DFT results

Task: estimate the GGA-PBEsol result for rhombohedral Sc4C2TeSe (R3m, #160).
Answer: formation energy -0.55 eV per atom

Task: estimate the optB88-vdW result for tetragonal La2CdSiO6 (P4/mmm, #123) (remark: doubtful: it includes the strain energy of another functional's geometry).
Answer: formation energy -2.84 eV per atom

Measurements on OsSi (P213) find a formation enthalpy of -65.2 kJ/mol (298 K).
Task: estimate the GGA-PBE result for hexagonal OsSi (P6_3/mmc, #194) (started as NiAs type).
Answer: formation energy -0.01 eV per atom

Q: What does MACE-MPA-0 (machine-learned potential) give for CaLiNiP2 (I-4m2)?
A: The formation energy is -0.85 eV per atom.

Task: estimate the DFT-LDA result for rhombohedral Y3Sc4N7 (R-3m, #166) (R-3m order with 29% unlike pairs) (remark: doubtful: it includes the strain energy of another functional's geometry).
Answer: formation energy -2.40 eV per atom

Task: estimate the DFT-LDA result for monoclinic TiTaMoSi6 (P2, #3).
Answer: formation energy -0.61 eV per atom

Task: estimate the GGA-PBE result for monoclinic Ga5Al3N8 (Cm, #8) (Cm order with 50% unlike pairs).
Answer: formation energy -0.82 eV per atom

Task: estimate the DFT-LDA result for tetragonal RhPtAl2 (P4/mmm, #123) (remark: doubtful: it includes the strain energy of another functional's geometry).
Answer: formation energy -0.98 eV per atom